At the DFT-r2SCAN level, orthorhombic ScZr5Al2 in Pbam, No. 55 shows a shear modulus of 52.7 GPa, a Young's modulus of 133 GPa, a Poisson ratio of 0.27, a density of 5.50 g/cm³, a hydrostatic bulk modulus of 94.8 GPa and a universal anisotropy index of 0.55.
According to r²SCAN+rVV10, hexagonal ErTmH2I4 in P-6m2, No. 187 has a nearest neighbours (Er–H) of 2.27 Å, a nearest neighbours (Tm–H) of 2.27 Å, a nearest neighbours (Tm–I) of 3.08 Å and a nearest neighbours (Er–I) of 3.09 Å.